With r2SCAN, we obtain for CaYPt2 (space group P4/mmm) (+1.5% uniaxial strain along [001], other dimensions held) a density of states within about 0.2 eV of the Fermi energy of 0.428 states/eV per atom, an energy relative to the unstrained structure of 1.899 meV/atom and a uniaxial stress (tension positive) of 1.865 GPa.
With HSE06, we obtain for AuPtPd2 (space group P4/mmm) a density of states within about 0.2 eV of the Fermi energy of 0.967 states/eV per atom and an average Fermi velocity of 3.792 10⁵ m/s.
Calculations on InY2Si (space group Amm2) with HSE06 yield a density of states within about 0.2 eV of the Fermi energy of 0.554 states/eV per atom.
With revTPSS, we obtain for Fe2LaC2 (space group I4/mmm) (+4.5% (001) biaxial strain, out-of-plane dimension fixed) a density of states within about 0.2 eV of the Fermi energy of 0.599 states/eV per atom.
With AM05, we obtain for Mg2NbAg3 (space group P4/mmm) a density of states within about 0.2 eV of the Fermi energy of 0.484 states/eV per atom.
Calculations on Nb2Ta4C3 (space group P31m) with AM05 yield a density of states within about 0.2 eV of the Fermi energy of 0.281 states/eV per atom.
With HISS, we obtain for AgOsY2C (space group P4/mmm) a density of states within about 0.2 eV of the Fermi energy of 0.346 states/eV per atom, a VRH shear modulus G of 68.85 GPa, a VRH Young's modulus of 175.4 GPa, an elastic stiffness c11 of 235.1 GPa, an elastic stiffness c12 of 28.25 GPa and an elastic stiffness c13 of 54.64 GPa.
With rVV10, we obtain for GeNb3C3Sn (space group Pmm2) (+1.5% (001) biaxial strain, out-of-plane dimension fixed) a density of states within about 0.2 eV of the Fermi energy of 0.505 states/eV per atom, an energy relative to the unstrained structure of 5.881 meV/atom and a mean in-plane stress σ_∥ (positive = tensile) of 3.492 GPa.
Calculations on Cr4N (space group Cmmm) (at 5 GPa) with HSE06 yield a density of states within about 0.2 eV of the Fermi energy of 0.749 states/eV per atom.
Calculations on Ni2B (space group I4/mcm) with MS-PBEl yield a density of states within about 0.2 eV of the Fermi energy of 0.591 states/eV per atom.
With rev-vdW-DF2, we obtain for Au2BaSiTe3Se (space group Cm) (fixed BaAg2SiTe3Se cell) a density of states within about 0.2 eV of the Fermi energy of 0.056 states/eV per atom.
Calculations on AlGa2Ir3 (space group P4/mmm) (biaxially strained by -0.75% in the (001) plane) with r2SCAN (remark: doubtful: the average over energy may be far from the value at the Fermi level itself, and can even change the other way) yield a density of states within about 0.2 eV of the Fermi energy of 0.349 states/eV per atom.
With PBEsol, we obtain for Mo3WZr2 (space group R-3m) a density of states within about 0.2 eV of the Fermi energy of 0.527 states/eV per atom, a VRH shear modulus G of 69.53 GPa, a VRH Young's modulus of 187.9 GPa, an elastic stiffness c11 of 302.3 GPa, an elastic stiffness c12 of 164.0 GPa and an elastic stiffness c13 of 160.7 GPa.
Calculations on Au2InPd2Sb (space group P-4m2) with PBEsol yield a density of states within about 0.2 eV of the Fermi energy of 0.536 states/eV per atom, an elastic stiffness c11 of 107.0 GPa, an elastic stiffness c12 of 142.7 GPa, an elastic stiffness c13 of 97.27 GPa, an elastic stiffness c33 of 151.6 GPa and an elastic stiffness c44 of 33.80 GPa.
Calculations on NbTaGe (space group Fmmm) (-1% axial strain in the [001] direction) with HSE06 yield a density of states within about 0.2 eV of the Fermi energy of 0.462 states/eV per atom, an energy relative to the unstrained structure of 1.562 meV/atom and a uniaxial stress (tension positive) of -2.841 GPa.
With PBEsol, we obtain for ZrPdSi2 (space group R-3m) a density of states within about 0.2 eV of the Fermi energy of 0.251 states/eV per atom, an average Fermi velocity of 5.273 10⁵ m/s, a VRH shear modulus G of 57.03 GPa, a VRH Young's modulus of 152.2 GPa, an elastic stiffness c11 of 260.4 GPa and an elastic stiffness c12 of 138.6 GPa.
With r2SCAN, we obtain for Cd2AuNi (space group R3m) a density of states within about 0.2 eV of the Fermi energy of 0.543 states/eV per atom and an average Fermi velocity of 5.543 10⁵ m/s.
With AM05, we obtain for AgGeBi (space group P3m1) a density of states within about 0.2 eV of the Fermi energy of 0.420 states/eV per atom and an average Fermi velocity of 8.573 10⁵ m/s.
With HSE06, we obtain for V2TiSi2C5 (space group P3m1) (fixed TiNb2Si2C5 cell) a density of states within about 0.2 eV of the Fermi energy of 0.302 states/eV per atom.
Calculations on GaSi5 (space group P-6m2) (on the lattice of GaAl5) with r2SCAN yield a density of states within about 0.2 eV of the Fermi energy of 0.414 states/eV per atom, an intraband plasma frequency ω_p (isotropic average) of 12.60 eV, an in-plane Drude plasma frequency of 13.91 eV, a Drude plasma energy ħω_p along the c axis of 9.469 eV, a direction-averaged ρλ of 5.063 10⁻¹⁶ Ω m² and an in-plane ρ_0 × λ (⊥ c) of 4.301 10⁻¹⁶ Ω m².
Calculations on diamond cubic Sn (+1.6% strain along [001], no Poisson relaxation) with TM yield a density of states within about 0.2 eV of the Fermi energy of 0.044 states/eV per atom, an energy relative to the unstrained structure of 0.901 meV/atom and a uniaxial stress (tension positive) of 1.009 GPa.
Calculations on FeNi2Te4 (space group C2/m) with BLYP yield a density of states within about 0.2 eV of the Fermi energy of 0.837 states/eV per atom.
With optB88-vdW, we obtain for Ga2NP (space group R3m) (+2% axial strain in the [1-100] direction) a density of states within about 0.2 eV of the Fermi energy of 0.074 states/eV per atom.
With r2SCAN, we obtain for ZnSrBa2 (space group P4mm) a density of states within about 0.2 eV of the Fermi energy of 1.168 states/eV per atom, an average Fermi velocity of 3.211 10⁵ m/s, an intraband plasma frequency ω_p (isotropic average) of 2.873 eV, an in-plane Drude plasma frequency of 2.715 eV, a Drude plasma energy ħω_p along the c axis of 3.164 eV and a direction-averaged ρλ of 20.64 10⁻¹⁶ Ω m².
With LAK, we obtain for MoNb (space group Fd-3m) a density of states within about 0.2 eV of the Fermi energy of 0.706 states/eV per atom and an average Fermi velocity of 6.926 10⁵ m/s.
Calculations on Al2Ga2N3As (space group Pmm2) with PBEsol yield a density of states within about 0.2 eV of the Fermi energy of 0.124 states/eV per atom.
With PBEsol, we obtain for VW (space group Amm2) (remark: doubtful) a density of states within about 0.2 eV of the Fermi energy of 0.905 states/eV per atom.
Calculations on BaSi2 (space group P6/mmm) (+1% strain along [11-20], no Poisson relaxation) with BEEF-vdW yield a density of states within about 0.2 eV of the Fermi energy of 0.636 states/eV per atom, an average Fermi velocity of 5.414 10⁵ m/s, an energy relative to the unstrained structure of 0.131 meV/atom and a uniaxial stress (tension positive) of 0.143 GPa.
With vdW-DF3-opt2, we obtain for ZnTiHf (space group P4/nmm) a density of states within about 0.2 eV of the Fermi energy of 0.986 states/eV per atom.
Calculations on LiAu3Y4 (space group P4/mmm) (biaxially strained by +2.4% in the (001) plane) with HSEsol yield a density of states within about 0.2 eV of the Fermi energy of 0.492 states/eV per atom, an energy relative to the unstrained structure of 11.99 meV/atom and a mean in-plane stress σ_∥ (positive = tensile) of 3.110 GPa.
With TM, we obtain for AuLaAs (space group P63/mmc) (fixed LaPdAs cell) a density of states within about 0.2 eV of the Fermi energy of 0.846 states/eV per atom.
With r²SCAN+SOC, we obtain for D022 Pd3Ta (+2.4% axial strain in the [100] direction) a density of states within about 0.2 eV of the Fermi energy of 0.345 states/eV per atom, an average Fermi velocity of 5.434 10⁵ m/s, an energy relative to the unstrained structure of 4.247 meV/atom and a uniaxial stress (tension positive) of 3.747 GPa.